Relaxed structures from a DFT study of Al on Hf's site near the interface of monoclinic HfO2(001) on amorphous SiO2

They can include metastable forms and reference structures, such as a clean host or a free molecule. Learned potentials proposed many of the starting structures, and made any amorphous part.

A periodic cell (AlHf49O178Si39, charge -1), relaxed in r2SCAN:
267
Lattice="11.4649 0 0 0.1224 11.5557 0 0 0 26.6217" pbc="T T T"
O 0.94 6.602 0.002
O 3.383 11.247 0.029
O 10.437 1.778 0.084
O 7.855 8.844 0.085
O 6.14 4.187 0.281
O 2.978 8.258 0.27
O 2.75 2.272 0.513
O 9.608 5.272 0.497
O 7.402 0.275 0.622
O 0.628 9.362 0.713
Hf 5.635 11.409 0.698
O 5.455 7.038 0.773
Hf 10.192 8.985 0.953
Hf 0.743 2.197 1.2
Hf 7.749 4.496 1.237
Al 3.822 6.955 1.323
Hf 9.09 0.751 1.4
Hf 4.682 3.309 1.376
Hf 0.13 5.56 1.529
Hf 2.323 9.969 1.471
Hf 6.852 7.994 1.642
O 1.197 0.298 1.772
O 8.285 2.683 1.805
O 3.635 5.167 1.75
O 5.855 9.734 1.878
O 10.612 7.287 1.998
O 5.437 1.512 2.338
O 10.13 10.699 2.427
O 0.918 3.761 2.498
O 7.75 6.161 2.463
O 3.351 8.227 2.631
O 10.797 1.744 2.73
O 8.641 8.659 2.746
O 3.871 10.972 2.746
O 6.268 4.047 2.811
O 1.536 6.279 2.871
O 3.53 2.936 3.181
O 10.285 5.076 3.207
O 8.103 0.546 3.278
O 1.346 9.748 3.337
O 5.905 7.597 3.508
Hf 0.351 11.548 3.629
Hf 7.128 2.3 3.659
Hf 2.596 4.689 3.663
Hf 9.487 6.956 3.694
Hf 4.838 9.374 3.735
Hf 3.96 1.081 3.961
Hf 10.85 3.357 4.124
Hf 8.68 10.287 4.081
Hf 6.306 5.716 4.159
Hf 1.766 7.919 4.155
O 1.937 0.841 4.375
O 8.842 3.025 4.506
O 4.308 5.417 4.489
O 6.656 10.035 4.457
O 11.209 7.58 4.568
O 5.849 1.317 5.009
O 1.293 3.665 5.08
O 8.21 5.928 5.12
O 10.557 10.543 5.051
O 3.657 8.267 5.192
O 11.151 1.464 5.33
O 4.363 10.749 5.338
O 6.589 3.783 5.377
O 2.062 6.093 5.431
O 8.935 8.39 5.394
O 3.59 2.076 5.869
O 8.282 11.306 5.926
O 10.487 4.387 5.952
O 1.359 8.952 5.96
O 5.957 6.596 6.067
Hf 1.594 1.754 6.254
Hf 8.47 4.059 6.327
Hf 10.84 8.627 6.341
Hf 6.278 10.972 6.272
Hf 3.93 6.371 6.38
Hf 9.906 0.422 6.692
Hf 5.307 2.755 6.689
Hf 3.11 9.665 6.735
Hf 0.762 5.064 6.769
Hf 7.699 7.352 6.783
O 2.126 11.458 7.022
O 8.972 2.243 7.131
O 4.367 4.541 7.145
O 6.709 9.132 7.104
O 11.302 6.854 7.235
O 6.209 1.063 7.644
O 1.65 3.364 7.7
O 10.877 10.287 7.651
O 8.574 5.659 7.775
O 4.005 7.965 7.787
O 0.096 1.303 7.949
O 4.78 10.532 7.928
O 7.015 3.636 7.991
O 2.442 5.928 8.05
O 9.351 8.201 8.048
O 8.824 0.089 8.523
O 4.267 2.432 8.528
O 2.017 9.317 8.522
O 11.148 4.709 8.624
O 6.665 7.042 8.699
Hf 7.911 1.882 8.889
Hf 5.668 8.816 8.935
Hf 1.085 11.124 8.863
Hf 3.32 4.215 8.965
Hf 10.231 6.519 9.064
Hf 4.707 0.606 9.268
Hf 0.16 2.897 9.36
Hf 7.102 5.209 9.424
Hf 2.497 7.564 9.448
Hf 9.383 9.845 9.35
O 2.707 0.261 9.659
O 7.397 9.54 9.731
O 9.636 2.445 9.872
O 5.095 4.894 9.865
O 0.529 7.112 9.922
O 6.592 0.84 10.247
O 11.262 10.13 10.207
O 2.02 3.177 10.297
O 8.96 5.388 10.414
O 4.429 7.737 10.405
O 0.46 0.994 10.546
O 7.33 3.297 10.533
O 5.136 10.235 10.513
O 2.828 5.602 10.645
O 9.69 7.916 10.745
O 4.319 1.626 11.066
O 2.11 8.844 11.119
O 8.97 10.957 11.145
O 11.253 3.877 11.263
Hf 2.318 1.208 11.514
O 6.714 6.118 11.539
Hf 9.215 3.633 11.586
Hf 4.711 5.923 11.629
Hf 7.062 10.455 11.599
Hf 0.118 8.253 11.712
Hf 6.133 2.195 11.785
Hf 10.757 11.533 11.831
Hf 3.855 9.465 11.898
Hf 1.555 4.59 12.028
Hf 8.423 7.028 12.369
O 7.532 8.758 12.381
O 3.031 11.148 12.355
O 5.009 3.848 12.5
O 1.467 6.881 12.581
O 11.011 9.837 12.722
O 9.642 1.651 12.802
O 2.534 2.885 12.837
O 7.206 0.667 12.88
O 7.608 3.073 13.047
O 4.01 7.722 13.019
O 9.362 4.927 13.107
O 5.461 10.493 13.093
O 0.695 0.661 13.154
O 10.495 7.066 13.182
O 3.294 5.393 13.285
Si 3.99 3.085 13.538
O 4.774 1.581 13.604
Si 8.249 1.705 13.642
Si 2.721 6.885 13.598
O 0.49 4.779 13.67
Si 10.599 5.579 13.948
Si 5.03 0.037 14.239
O 1.605 9.829 14.276
O 8.103 6.935 14.367
Si 0.835 11.296 14.47
O 3.846 3.467 15.06
O 2.303 7.404 15.082
O 3.931 11.022 15.095
O 10.796 11.036 15.075
O 8.198 1.68 15.27
O 6.135 0.242 15.392
Si 1.606 8.798 15.541
O 10.422 5.386 15.556
O 8.95 9.141 15.579
O 1.53 0.423 15.72
Si 8.242 7.673 15.771
O 11.518 8.636 15.942
Si 10.356 9.783 16.017
Si 6.885 1.389 16.228
Si 2.903 11.126 16.319
O 5.991 2.747 16.421
O 6.774 7.836 16.411
Si 4.59 3.582 16.473
O 4.739 5.173 16.712
O 2.428 9.605 16.701
O 9.055 6.921 16.992
Si 10.274 5.867 17.09
O 3.546 2.985 17.544
O 10.277 10.32 17.526
O 3.426 0.329 17.582
O 0.179 6.579 17.583
O 7.204 0.79 17.698
O 4.581 7.716 17.656
Si 6.098 8.312 17.78
Si 4.212 6.148 17.9
O 6.349 9.898 17.859
O 2.639 5.997 18.152
O 10.029 4.712 18.252
Si 3.106 1.698 18.4
O 1.533 1.719 18.739
Si 7.049 11.084 18.709
Si 1.221 6.391 18.796
Si 10.091 10.597 19.093
O 5.034 5.619 19.186
O 6.671 7.687 19.179
O 8.489 10.704 19.37
O 10.764 0.393 19.47
O 1.358 7.75 19.638
O 4.024 1.738 19.713
Si 10.722 4.407 19.723
O 0.663 5.216 19.758
Si 0.408 1.486 19.887
O 5.96 11.369 19.866
O 11.043 2.858 20.016
Si 6.159 6.408 20.028
O 10.767 9.402 19.962
O 7.402 5.439 20.322
Si 0.755 8.938 20.53
O 1.836 10.157 20.475
Si 4.855 0.778 20.705
O 9.803 4.882 20.974
O 1.204 1.022 21.245
O 5.423 6.792 21.431
O 3.705 -0.001 21.573
O 5.895 1.668 21.55
Si 8.323 5.018 21.586
Si 2.221 11.254 21.622
O 5.254 4.16 21.897
O 0.61 8.484 22.08
O 7.766 3.585 22.176
Si 6.262 2.989 22.383
Si 4.994 5.646 22.494
O 8.218 6.199 22.708
O 3.46 5.663 22.939
O 1.769 10.609 23.056
Si 0.869 9.285 23.472
O 5.899 5.816 23.823
O 5.995 2.55 23.923
Si 7.295 6.597 24.012
O 10.917 9.698 24.099
O 1.577 4.562 24.236
O 10.144 0.582 24.292
O 6.98 8.152 24.258
O 11.092 2.921 24.377
Si 3.072 5.099 24.413
O 8.331 10.284 24.444
O 1.625 8.342 24.538
O 3.491 1.461 24.589
O 10.604 5.453 24.707
Si 9.84 10.657 24.821
Si 4.748 2.473 24.932
O 4.05 3.943 24.987
Si 0.211 4.291 25.019
Si 11.034 1.55 25.189
O 8.061 5.997 25.31
Si 7.232 9.41 25.287
O 3.152 6.341 25.413
O 1.091 1.068 25.65
O 5.935 10.286 25.664
Si 9.621 6.205 25.757
Si 2.033 7.467 25.833
Si 2.723 1.065 25.977
O 10.012 7.724 25.976
O 5.162 1.874 26.388
O 9.935 10.743 26.436
O 0.472 3.992 26.608

A periodic cell (AlHf49O178Si39, charge -1), relaxed in r2SCAN:
267
Lattice="11.4649 0 0 0.1224 11.5557 0 0 0 26.6217" pbc="T T T"
O 0.494 3.997 0.001
O 0.903 6.582 -0.001
O 3.384 11.195 0.05
O 10.454 1.79 0.073
O 7.915 8.875 0.145
O 6.104 4.153 0.241
O 2.926 8.216 0.351
O 2.758 2.221 0.482
O 9.626 5.275 0.533
O 0.672 9.203 0.48
O 7.423 0.242 0.624
Al 3.847 6.577 0.569
O 5.522 6.995 0.656
Hf 5.642 11.404 0.697
Hf 10.006 8.99 0.958
Hf 0.755 2.203 1.189
Hf 7.707 4.521 1.197
Hf 4.669 3.25 1.332
Hf 9.09 0.794 1.393
Hf 0.127 5.561 1.546
O 3.627 5.071 1.631
Hf 2.392 9.993 1.584
Hf 6.779 7.983 1.666
O 1.169 0.281 1.753
O 8.273 2.716 1.774
O 5.807 9.73 1.881
O 10.609 7.338 1.976
O 5.457 1.505 2.336
O 10.097 10.705 2.38
O 0.914 3.761 2.498
O 7.73 6.175 2.452
O 10.79 1.76 2.715
O 8.614 8.676 2.718
O 3.859 11.037 2.736
O 6.262 4.062 2.784
O 3.235 8.502 2.774
O 1.549 6.297 2.86
O 3.522 2.931 3.155
O 10.3 5.115 3.224
O 1.145 9.738 3.25
O 8.122 0.588 3.278
O 5.872 7.608 3.501
Hf 0.2 0.015 3.618
Hf 7.125 2.331 3.649
Hf 2.615 4.715 3.613
Hf 9.489 6.979 3.688
Hf 4.809 9.385 3.753
Hf 3.96 1.114 3.971
Hf 10.86 3.378 4.122
Hf 6.299 5.718 4.149
Hf 1.772 7.95 4.147
Hf 8.66 10.317 4.076
O 1.925 0.832 4.372
O 8.844 3.059 4.488
O 4.306 5.422 4.47
O 6.659 10.067 4.451
O 11.196 7.594 4.564
O 5.849 1.346 5.005
O 10.533 10.581 5.039
O 1.309 3.694 5.062
O 8.21 5.951 5.107
O 3.676 8.264 5.243
O 11.145 1.5 5.327
O 4.353 10.768 5.336
O 6.588 3.805 5.362
O 2.063 6.126 5.42
O 8.927 8.418 5.378
O 3.585 2.099 5.863
O 10.493 4.401 5.949
O 1.354 9.02 5.918
O 8.273 11.332 5.923
O 5.957 6.603 6.058
Hf 1.589 1.771 6.248
Hf 8.474 4.08 6.316
Hf 10.839 8.648 6.325
Hf 6.276 10.989 6.268
Hf 3.926 6.391 6.376
Hf 9.901 0.444 6.685
Hf 5.307 2.774 6.686
Hf 3.109 9.68 6.746
Hf 0.772 5.088 6.754
Hf 7.696 7.369 6.772
O 2.135 11.486 7.029
O 8.965 2.263 7.119
O 4.367 4.554 7.138
O 6.703 9.146 7.095
O 11.311 6.882 7.225
O 6.205 1.079 7.639
O 10.875 10.309 7.638
O 1.649 3.381 7.689
O 8.576 5.676 7.762
O 4.001 7.974 7.806
O 0.093 1.321 7.942
O 4.778 10.545 7.926
O 7.012 3.655 7.98
O 2.441 5.941 8.039
O 9.35 8.219 8.034
O 8.821 0.107 8.514
O 4.263 2.444 8.522
O 2 9.326 8.509
O 11.153 4.731 8.614
O 6.668 7.056 8.69
Hf 7.909 1.899 8.882
Hf 5.668 8.828 8.934
Hf 1.081 11.143 8.858
Hf 3.32 4.23 8.956
Hf 10.234 6.537 9.053
Hf 4.704 0.62 9.266
Hf 9.383 9.862 9.34
Hf 0.159 2.918 9.351
Hf 7.105 5.224 9.415
Hf 2.498 7.577 9.447
O 2.706 0.266 9.662
O 7.398 9.552 9.724
O 9.635 2.464 9.861
O 5.097 4.91 9.856
O 0.528 7.127 9.915
O 6.59 0.855 10.238
O 11.26 10.146 10.198
O 2.021 3.191 10.291
O 8.962 5.4 10.402
O 4.434 7.75 10.409
O 0.459 1.011 10.541
O 7.329 3.311 10.525
O 5.136 10.247 10.508
O 2.829 5.617 10.631
O 9.69 7.929 10.738
O 4.318 1.635 11.063
O 2.11 8.861 11.11
O 8.969 10.975 11.133
O 11.253 3.892 11.254
Hf 2.317 1.219 11.513
O 6.719 6.133 11.535
Hf 9.215 3.649 11.578
Hf 4.715 5.936 11.62
Hf 7.063 10.469 11.592
Hf 0.117 8.267 11.705
Hf 6.134 2.208 11.778
Hf 10.754 11.548 11.823
Hf 3.855 9.479 11.896
Hf 1.558 4.603 12.018
Hf 8.425 7.044 12.371
O 7.538 8.774 12.379
O 3.029 11.161 12.358
O 5.01 3.856 12.488
O 1.469 6.892 12.565
O 11.001 9.85 12.713
O 9.641 1.666 12.794
O 2.537 2.897 12.837
O 7.206 0.68 12.871
O 7.608 3.087 13.041
O 4.008 7.738 13.018
O 9.365 4.941 13.102
O 5.463 10.506 13.082
O 0.687 0.663 13.154
O 10.498 7.079 13.178
O 3.296 5.406 13.267
Si 3.995 3.098 13.533
O 4.771 1.591 13.607
Si 8.248 1.718 13.635
Si 2.72 6.894 13.586
O 0.494 4.792 13.66
Si 10.602 5.591 13.944
Si 5.028 0.043 14.234
O 1.595 9.82 14.266
O 8.111 6.95 14.369
Si 0.827 11.288 14.465
O 3.876 3.51 15.049
O 2.295 7.396 15.073
O 3.933 11.011 15.083
O 10.793 11.029 15.085
O 8.198 1.683 15.262
O 6.136 0.24 15.385
Si 1.597 8.788 15.531
O 10.431 5.391 15.553
O 8.939 9.149 15.608
O 1.531 0.413 15.709
Si 8.245 7.671 15.784
O 11.509 8.622 15.93
Si 10.357 9.777 16.031
Si 6.891 1.38 16.225
Si 2.901 11.111 16.305
O 5.991 2.732 16.43
O 6.777 7.803 16.432
Si 4.597 3.578 16.477
O 2.423 9.592 16.688
O 4.767 5.157 16.761
O 9.07 6.92 16.997
Si 10.288 5.865 17.09
O 3.526 2.965 17.511
O 10.309 10.299 17.547
O 3.424 0.31 17.569
O 0.194 6.574 17.584
O 7.223 0.772 17.688
O 4.586 7.704 17.679
Si 6.106 8.296 17.798
Si 4.222 6.137 17.936
O 6.367 9.881 17.853
O 2.647 5.98 18.163
O 10.039 4.712 18.253
Si 3.096 1.682 18.377
O 1.525 1.699 18.722
Si 7.062 11.069 18.703
Si 1.231 6.387 18.802
Si 10.105 10.582 19.111
O 5.028 5.628 19.24
O 6.671 7.687 19.208
O 8.498 10.686 19.372
O 10.762 0.386 19.486
O 1.374 7.751 19.636
O 4.02 1.73 19.684
Si 10.728 4.405 19.726
O 0.665 5.219 19.767
O 5.961 11.356 19.849
Si 0.412 1.48 19.885
O 11.052 2.855 20.01
O 10.785 9.397 19.995
Si 6.164 6.414 20.072
O 7.411 5.448 20.358
Si 0.783 8.932 20.544
O 1.855 10.158 20.479
Si 4.863 0.781 20.676
O 9.81 4.87 20.981
O 1.218 1.025 21.239
O 5.914 1.696 21.476
O 5.451 6.795 21.485
O 3.722 0.013 21.567
Si 8.338 5.01 21.611
Si 2.238 11.261 21.622
O 5.25 4.161 21.956
O 0.672 8.465 22.095
O 7.772 3.579 22.192
Si 6.269 2.974 22.379
Si 5.008 5.654 22.552
O 8.26 6.175 22.755
O 3.49 5.733 23.023
O 1.78 10.62 23.057
Si 0.865 9.306 23.474
O 6.025 2.42 23.888
O 5.941 5.792 23.866
O 10.87 9.737 23.995
Si 7.331 6.563 24.056
O 10.121 0.619 24.29
O 1.608 4.623 24.262
O 7.05 8.123 24.317
O 11.162 2.93 24.376
Si 3.126 5.088 24.481
O 8.321 10.31 24.476
O 3.509 1.314 24.573
O 1.532 8.422 24.649
O 10.602 5.432 24.721
O 4.047 3.794 24.847
Si 9.845 10.681 24.796
Si 4.755 2.353 24.874
Si 0.255 4.311 25.028
Si 11.053 1.558 25.176
Si 7.263 9.399 25.319
O 8.073 5.956 25.37
O 1.089 1.019 25.634
O 3.359 6.134 25.612
O 5.945 10.231 25.7
Si 9.644 6.185 25.781
Si 2.717 0.993 25.963
O 10.011 7.723 25.961
Si 1.47 8.03 26.232
O 5.174 1.806 26.356
O 10.004 10.724 26.41

A periodic cell (AlHf49O178Si39, charge -1), relaxed in r2SCAN:
267
Lattice="11.4649 0 0 0.1224 11.5557 0 0 0 26.6217" pbc="T T T"
O 3.341 11.18 0.038
O 10.45 1.826 0.1
O 0.498 4.049 0.082
O 7.974 8.896 0.142
O 6.033 3.889 0.186
O 1.214 6.598 0.169
O 2.931 8.305 0.31
O 2.735 2.226 0.471
O 0.648 9.253 0.514
O 9.583 5.334 0.56
O 6.437 6.457 0.605
O 7.396 0.19 0.693
Al 3.072 6.448 0.66
Hf 5.619 11.322 0.679
Hf 9.99 9.053 0.981
Hf 7.474 4.764 1.104
Hf 0.738 2.21 1.227
Hf 4.604 3.178 1.317
Hf 9.016 0.917 1.437
Hf 11.497 5.556 1.638
Hf 2.396 10.03 1.612
O 3.487 5.02 1.653
Hf 6.892 7.923 1.721
O 1.176 0.304 1.789
O 8.202 2.787 1.789
O 5.702 9.568 1.775
O 10.607 7.371 2.017
O 5.427 1.518 2.345
O 10.067 10.751 2.392
O 0.865 3.765 2.55
O 10.771 1.769 2.742
O 6.163 4.146 2.743
O 7.83 6.151 2.706
O 8.603 8.694 2.723
O 3.895 11.027 2.719
O 3.193 8.486 2.757
O 1.565 6.305 2.852
O 3.47 2.906 3.19
O 8.107 0.647 3.321
O 10.356 5.159 3.324
O 1.136 9.752 3.27
O 5.801 7.546 3.44
Hf 0.185 0.022 3.641
Hf 7.112 2.418 3.595
Hf 2.594 4.693 3.661
Hf 4.801 9.341 3.718
Hf 9.476 6.998 3.758
Hf 3.966 1.105 3.991
Hf 8.65 10.359 4.077
Hf 10.845 3.364 4.172
Hf 6.309 5.708 4.2
Hf 1.76 7.957 4.168
O 1.921 0.811 4.398
O 6.644 10.063 4.402
O 8.83 3.101 4.504
O 4.288 5.412 4.49
O 11.214 7.6 4.604
O 5.845 1.364 5.004
O 1.301 3.682 5.103
O 10.523 10.585 5.054
O 8.229 5.963 5.23
O 3.664 8.257 5.233
O 11.136 1.498 5.344
O 4.349 10.751 5.321
O 6.577 3.824 5.353
O 2.042 6.122 5.434
O 8.924 8.43 5.386
O 3.581 2.087 5.884
O 1.353 9.031 5.938
O 8.26 11.319 5.927
O 10.491 4.374 6.009
O 5.943 6.633 6.07
Hf 1.588 1.762 6.267
Hf 8.469 4.086 6.347
Hf 10.838 8.649 6.345
Hf 6.261 10.991 6.251
Hf 3.917 6.384 6.381
Hf 9.889 0.439 6.703
Hf 5.309 2.767 6.686
Hf 3.112 9.679 6.748
Hf 0.769 5.084 6.786
Hf 7.698 7.369 6.811
O 2.139 11.481 7.047
O 8.953 2.249 7.127
O 4.365 4.55 7.144
O 6.693 9.153 7.089
O 11.304 6.879 7.248
O 6.202 1.068 7.638
O 1.649 3.373 7.714
O 10.871 10.307 7.655
O 8.576 5.666 7.828
O 3.996 7.976 7.806
O 4.772 10.547 7.924
O 0.089 1.315 7.952
O 7.003 3.651 7.985
O 9.345 8.217 8.044
O 2.441 5.937 8.051
O 8.816 0.103 8.524
O 4.268 2.44 8.528
O 2 9.322 8.518
O 11.163 4.733 8.651
O 6.659 7.056 8.705
Hf 7.904 1.894 8.889
Hf 5.661 8.831 8.933
Hf 1.083 11.137 8.869
Hf 3.322 4.223 8.964
Hf 10.232 6.534 9.076
Hf 4.703 0.616 9.268
Hf 0.161 2.91 9.367
Hf 7.105 5.222 9.442
Hf 9.383 9.857 9.352
Hf 2.498 7.575 9.454
O 2.707 0.262 9.672
O 7.395 9.551 9.723
O 9.631 2.462 9.866
O 5.094 4.903 9.864
O 0.532 7.125 9.93
O 6.588 0.85 10.242
O 11.261 10.141 10.211
O 2.025 3.183 10.305
O 4.43 7.747 10.412
O 7.33 3.308 10.534
O 8.962 5.41 10.451
O 5.134 10.243 10.509
O 0.459 1.005 10.55
O 2.827 5.61 10.64
O 9.692 7.935 10.737
O 4.318 1.629 11.069
O 2.111 8.86 11.119
O 8.967 10.969 11.141
O 11.255 3.871 11.273
Hf 2.318 1.21 11.522
O 6.711 6.123 11.535
Hf 9.218 3.636 11.595
Hf 4.708 5.93 11.627
Hf 7.062 10.456 11.594
Hf 0.121 8.265 11.713
Hf 6.133 2.199 11.784
Hf 10.753 11.541 11.831
Hf 3.857 9.47 11.901
Hf 1.562 4.591 12.026
Hf 8.428 7.026 12.358
O 7.539 8.757 12.368
O 3.036 11.155 12.367
O 5.009 3.846 12.496
O 1.47 6.892 12.576
O 10.996 9.844 12.724
O 9.639 1.654 12.804
O 2.537 2.885 12.847
O 7.204 0.668 12.877
O 4.011 7.728 13.022
O 7.605 3.074 13.051
O 9.371 4.916 13.123
O 5.469 10.49 13.085
O 0.688 0.653 13.157
O 10.496 7.063 13.164
O 3.297 5.397 13.274
Si 3.997 3.083 13.539
O 4.772 1.576 13.611
Si 8.245 1.704 13.643
Si 2.722 6.887 13.594
O 0.504 4.786 13.668
Si 10.611 5.583 13.943
Si 5.029 0.026 14.235
O 1.596 9.808 14.267
O 8.105 6.929 14.353
Si 0.827 11.276 14.466
O 3.875 3.489 15.055
O 2.302 7.387 15.082
O 3.933 10.985 15.078
O 10.793 11.018 15.087
O 8.195 1.667 15.27
O 6.131 0.224 15.391
Si 1.596 8.777 15.533
O 10.45 5.407 15.552
O 8.937 9.125 15.592
O 1.536 0.403 15.707
Si 8.228 7.653 15.766
O 11.506 8.605 15.92
Si 10.351 9.757 16.02
Si 6.888 1.362 16.233
Si 2.904 11.098 16.301
O 5.99 2.713 16.442
O 6.754 7.799 16.395
Si 4.597 3.564 16.481
O 2.415 9.584 16.693
O 4.767 5.146 16.751
O 9.03 6.892 16.988
Si 10.269 5.864 17.088
O 3.523 2.959 17.517
O 10.294 10.276 17.536
O 3.441 0.299 17.555
O 0.142 6.608 17.618
O 7.223 0.746 17.693
O 4.571 7.693 17.66
Si 6.096 8.27 17.776
Si 4.193 6.128 17.91
O 6.371 9.851 17.854
O 2.611 5.976 18.099
O 10.042 4.677 18.216
Si 3.1 1.664 18.369
O 1.528 1.662 18.707
Si 7.063 11.041 18.704
Si 1.216 6.374 18.793
Si 10.104 10.55 19.102
O 4.962 5.615 19.235
O 6.666 7.629 19.169
O 8.499 10.657 19.375
O 10.765 0.351 19.482
O 4.018 1.707 19.679
Si 10.729 4.368 19.688
O 0.667 5.182 19.738
O 1.396 7.714 19.658
O 5.958 11.324 19.846
Si 0.415 1.448 19.87
O 11.055 2.822 19.984
Si 6.142 6.365 20.036
O 10.795 9.362 19.971
O 7.369 5.36 20.288
Si 0.789 8.909 20.537
O 1.862 10.134 20.478
Si 4.869 0.763 20.668
O 9.795 4.833 20.925
O 1.222 1.003 21.227
O 5.93 1.689 21.442
Si 8.322 4.984 21.545
O 5.468 6.761 21.463
Si 2.247 11.244 21.615
O 3.852 11.553 21.566
O 5.237 4.13 21.983
O 0.655 8.456 22.091
O 7.766 3.577 22.194
Si 6.271 2.945 22.381
Si 5.044 5.639 22.557
O 8.27 6.213 22.618
O 3.55 5.762 23.092
O 1.788 10.603 23.051
Si 0.834 9.318 23.454
O 6.021 5.781 23.835
O 6.034 2.328 23.869
Si 7.408 6.569 23.972
O 10.848 9.789 23.952
O 10.106 0.678 24.301
O 7.133 8.118 24.298
O 11.228 2.967 24.426
O 1.726 4.646 24.407
O 3.451 1.313 24.535
O 8.319 10.35 24.472
Si 3.26 5.091 24.553
O 1.455 8.415 24.652
O 4.122 3.748 24.827
O 10.761 5.503 24.789
Si 9.841 10.726 24.788
Si 4.761 2.28 24.856
Si 0.34 4.328 25.095
Si 11.053 1.585 25.206
O 8.22 5.911 25.2
Si 7.304 9.39 25.313
O 1.069 1.005 25.658
O 3.612 6.099 25.702
O 5.957 10.182 25.68
Si 9.7 6.202 25.785
Si 2.706 0.99 25.952
O 10.15 7.716 26.011
Si 1.437 8.139 26.243
O 5.095 1.647 26.326
O 10.025 10.737 26.392
